crystal, space group, case, theory, remark, density of states within about 0.2 eV of the Fermi energy [states/eV per atom]
scandium manganese cadmium carbide Sc₂MnCdC, "P4/mmm, tetragonal", on the lattice of Sc2MnAuC, PBEsol+SOC, doubtful, 0.654
SnCd₃S₃Te, "Amm2, orthorhombic", -, LDA, -, 0.147
Ag-Pt-Cu-Al compound AgPtCuAl₅, "P4mm, tetragonal", -, LDA, -, 0.299
RhCu2Al4, Cmmm, +2% biaxial strain in the (001) plane, HSE06, -, 0.190